Calculated properties

Al2GaN7Sc4 in Cm, monoclinic, neutral Sc vacancy (site 1 of 4), 28-atom cell by PBEsol (remark: doubtful) -> net magnetic moment of the simulation cell (spin only) 0.411 μB, highest spin magnetic moment among all atomic sites 0.087 μB
H6AsNO4 in I-42d, S substituting for N, 1 in 4 by HSE06 -> net magnetic moment of the simulation cell (spin only) 1 μB
Ba3Fe2NbO9 in P-3m1, trigonal, substitutional Mn on the Fe site, 1 in 4 by HSE03 -> net magnetic moment of the simulation cell (spin only) 17 μB, highest spin magnetic moment among all atomic sites 4.127 μB
orthorhombic Se2Si, substitutional Li on the Si site, 1 in 12 by r2SCAN+rVV10 -> net magnetic moment of the simulation cell (spin only) 3 μB, highest spin magnetic moment among all atomic sites 0.309 μB